{"formula": "Ti at the coincidence-site-lattice interface Ru(0001)/β-Si3N4(0001)", "case": "one solute atom per 1.58 nm², matched at 25:3 surface cells, rotated by 30°, Si3N4 strained by 2.6% and 2.6%", "xc": "r2SCAN", "remark": "not checked against measurements; an idealized interface, with no sites tried inside the Si3N4; includes a transfer of charge that parted faces wouldn't have", "free-surface segregation energy from a substitutional site in bulk Ru (negative if bound) (solute on the Si3N4 fracture surface) [eV]": -0.10}
{"formula": "Mo at the coincidence interface of Ru(0001) with Al-terminated α-Al2O3(0001)", "case": "one solute atom per 0.76 nm², matched at 3:1 surface cells, rotated by 30°, Al2O3 strained by -1.6% and -1.6%", "xc": "r2SCAN", "remark": "not checked against measurements; an idealized interface, with no sites tried inside the Al2O3; the cell's two interfaces act on each other across the thin layer", "free-surface segregation energy from a substitutional site in bulk Ru (negative if bound) (solute on the Ru fracture surface) [eV]": -0.34}
{"formula": "Cl at the coincidence boundary between Ru (0001) and 3C-SiC (111) terminated by Si", "case": "one solute atom per 0.76 nm², matched at 4:3 surface cells, rotated by 30°, SiC strained by 1.4% and 1.4%", "xc": "r2SCAN", "remark": "not checked against measurements; an idealized interface, with no sites tried inside the SiC", "free-surface segregation energy from a substitutional site in bulk Ru (negative if bound) (solute on the Ru fracture surface) [eV]": -6.35}
{"formula": "silicon impurity at the (11-21)[1-100] symmetric tilt boundary in hexagonal close-packed ruthenium", "case": "one solute atom per 0.84 nm²", "xc": "r2SCAN", "remark": "not checked against measurements; the host has moments that may be an artifact", "free-surface segregation energy from a substitutional site in bulk Ru (negative if bound) (solute at its most stable site on either fracture surface) [eV]": -1.95}
{"formula": "W impurity at the coincidence-matched Ru(0001)/Ta(110) (bcc) heterointerface", "case": "one solute atom per 0.76 nm², matched at 6:5 surface cells, rotated by 19.5°, Ta strained by 0.2% and -1.8%", "xc": "r2SCAN", "remark": "not checked against measurements; an idealized interface, with no sites tried inside the Ta; the conductor would break within itself first", "free-surface segregation energy from a substitutional site in bulk Ru (negative if bound) (solute on the Ta fracture surface) [eV]": 2.09}
{"formula": "Ti at the coincidence interface of Ru(0001) with Ti-terminated TiN(111)", "case": "one solute atom per 1.01 nm², matched at 16:13 surface cells, rotated by 13.9°, TiN strained by 0.3% and 0.3%", "xc": "r2SCAN", "remark": "not checked against measurements; an idealized interface, with no sites tried inside the TiN; the conductor would break within itself first", "free-surface segregation energy from a substitutional site in bulk Ru (negative if bound) (solute on the Ru fracture surface) [eV]": -0.60}
{"formula": "W solute at the Ru(0001)∥BLG coincidence-lattice interface", "case": "one solute atom per 0.82 nm², matched at 13:16 surface cells, rotated by 13.9°, graphene strained by -1% and -1%", "xc": "r2SCAN+rVV10", "remark": "not checked against measurements; an idealized interface, with no sites tried inside the graphene", "free-surface segregation energy from a substitutional site in bulk Ru (negative if bound) (solute on the graphene fracture surface) [eV]": 7.97}